When the As–Re pair (neutral atoms, isolated) (lowest electronic state found, relative to the separate atoms) is calculated with scalar-relativistic LDA (remark: not checked against measurements; lacks spin-orbit coupling, which matters here), the V(r = 1.6 Å) is 6.774 eV, the V(r = 1.8 Å) is -1.483 eV, the V(r = 2 Å) is -4.232 eV and the V(r = 2.2 Å) is -4.537 eV.

We ran DFT (r2SCAN) on a Ga atom (neighbours O at 1.78, 1.85 and 1.90 Å; H at 1.59 Å; nearest metal In at 3.08 Å; 1.59 Å from the defect) at an O vacancy holding one H (charge -1; as H on metal; the missing O was bonded to 2 In and 1 Ga; nearest metals Ga at 1.8 Å, In at 2.2 Å, In at 2.2 Å, Ga at 3.4 Å and In at 3.5 Å) in amorphous multicomponent oxide with In, Ga and Zn cations in a mole ratio of 2:3:1 (remark: not checked against measurements; a learned potential made the glass; it may ionize in a larger cell; metals trap two of the electrons, and in HSE06 such forms are almost never as stable as charge +1; includes a lasting rearrangement of the glass; without the cell's charged background, about 0.2 eV higher per unit of positive charge; with the core hole its sign may differ) and found that its initial-state chemical shift of the Ga 1s binding energy from its mean in the defect-free film is 0.49 eV and its change in the atom's initial-state Ga 1s binding energy on introducing the defect is 0.74 eV.

When the gas-phase dissociation InCl2(Me-amd)⁻ → InCl2⁻ + Me-amd (Me-amd: N,N'-dimethylacetamidinato) is calculated with ωB97M-V//ωB97X-D3(BJ) (remark: not checked against measurements), the energy of dissociation at 0 K is 1.29 eV.

We ran rev-vdW-DF2 on the sublimation Zn2(C8H18NO)2(Et)2(s) → Zn2(C8H18NO)2(Et)2(g) (C8H18NO has SMILES CC(CC(C)(C)[O-])N(C)C) (molecular crystal, space group P-1, 1 formula unit per primitive cell) (remark: this method missed its lab check on differences between like compounds; this functional's sublimation energies depend on the pseudopotentials) and found that its ΔE_sub (static, no vibrations) is 142.4 kJ mol⁻¹, its sublimation enthalpy ΔH_sub at 298 K is 138.9 kJ mol⁻¹, its negative of the intermolecular lattice energy is 144.5 kJ mol⁻¹ and its single-molecule energy change on optimisation in vacuo from the solid-state geometry is -2.1 kJ mol⁻¹.

When the gas-phase reaction Ti(NMe2)4(OH2) → Ti(NMe2)4 + H2O is calculated with PBE0-D3(BJ) (remark: a ligand is only loosely held), the Ti-O bond distance to the departing ligand in the reactant complex is 3.674 Å, the overall Wiberg-Mayer bond order between the leaving ligand and the rest of the complex is 0.00, the Bader fragment charge of the leaving ligand before dissociation is -0.04 e and the electronic dissociation energy to unrelaxed fragments is 34 kJ mol⁻¹.

We ran DFT (r2SCAN) on the point defect Au_W in cubic WN (Pm-3m) and found that its q_Bader(Au) is 0.20 e, its local magnetic moment on Au is 0.0 Bohr magnetons, its V_rel is 3.9 Å3 and its shortest gold-nitrogen distance is 2.17 Å.

When the Ti-Cl pair (Ti on Cu's site and Cl on Cu's site) in Cu (Fm-3m) (108-site supercell) is calculated with DFT (r2SCAN) (remark: this method missed its lab check on indium's pairs in Cu and Ag), the E_bind for the most energetically favourable geometry found (positive if bound) is 0.242 eV.

When HfCp(NMe2)3 adsorbed on Ru(0001), with a quarter layer of O in hcp hollows (2×2) (coverage 0.99 per nm², intact) is calculated with vdW-DF2, the shortest bond from adsorbate Hf to surface O is 2.26 Å.

We ran rev-vdW-DF2 on atomic F adsorbed on Si-terminated PtSi(011) (axes b < a < c) and found that its shortest F–Si bond length between adsorbate and surface is 1.61 Å.

When a substitutional nitrogen impurity (N_O) in an amorphous oxide of In and Zn in the atomic ratio 5:1 (at an O site originally bonded to In at 2.09 Å, In at 2.10 Å, In at 2.16 Å) is calculated with HSE06 (relaxed in HSE06) (remark: a learned potential made the glass; not checked against measurements, and a related check on crystals missed; one site in one model; may include the glass's own relaxation), the donor ionization energy (1+/0) is -0.33 eV, the (0/1−) acceptor level below the conduction band is 0.76 eV, the (1+/1−) transition level above the valence band is 1.77 eV, the (1+/0) donor level above the valence band is 2.31 eV and the acceptor ionization energy (0/1−) is 1.23 eV.

When Ag on C's site in 3C-SiC (F-43m) is calculated with DD-RSH-CAM, the closest silver–silicon distance, charge state +3 is 2.33 Å, the Ag displacement from the ideal lattice site, charge state +3 is 0.02 Å, the closest silver–silicon distance, charge state +2 is 2.31 Å, the Ag displacement from the ideal lattice site, charge state +2 is 0.39 Å, the closest silver–silicon distance, charge state +1 is 2.32 Å and the Ag displacement from the ideal lattice site, charge state +1 is 0.46 Å.

We ran r²SCAN with HSE06 band edges on the point defect Ti_Zr in zircon-type ZrSiO4 (with the pure elements as reservoirs) (remark: not checked against measurements) and found that its defect formation energy at mid-gap is 2.57 eV and its stable charge state q at midgap EF is 0.00 e.